DFT (r2SCAN) gives Pb2ZrNbO6 (space group P4mm) (biaxially strained by +2.4% in the (001) plane) a strain component in the direction normal to (001) of -2.164 %.
r2SCAN+D3(BJ) predicts that Sn5MgO6 (space group P4mm) (biaxially strained by +0.8% in the (001) plane) has a strain component in the direction normal to (001) of -0.701 %.
DFT-PBEsol gives HfSiSe (space group P4/nmm) (+1% biaxial strain in the (001) plane) a strain component in the direction normal to (001) of -0.823 %.
DFT-PBE gives TiNbO4 (space group I-4m2) (biaxially strained by +0.8% in the (001) plane) a strain component in the direction normal to (001) of -1.335 %.
DFT-PBEsol gives beta-molybdenum digermanide (space group I4/mmm) (biaxially strained by +1% in the (001) plane) a strain component in the direction normal to (001) of -0.464 %.
DFT-PBEsol predicts that BaSrHf2O6 (space group P4/mmm) (+3% biaxial strain in the (001) plane) has a strain component in the direction normal to (001) of -1.221 %.
DFT-PBEsol gives HfTiVN3 (space group I4mm) (biaxially strained by -0.5% in the (001) plane) a strain component in the direction normal to (001) of 0.249 %.
DFT (r2SCAN) gives ordered Cd0.2Mg0.8O (space group I-4m2) (biaxially strained by +1.6% in the (001) plane) a strain component in the direction normal to (001) of -2.586 %.